Simulation summary

At the PET-OMat-S (machine-learned potential) level, Ga3PAsSb (space group P3m1) shows an arithmetic mean of the Voigt and Reuss shear moduli of 34.17 GPa, a modulus of elasticity (Hill average) of 84.91 GPa, a C11 of 103.3 GPa, a C12 of 30.60 GPa, a C13 of 28.28 GPa and a C33 of 113.7 GPa.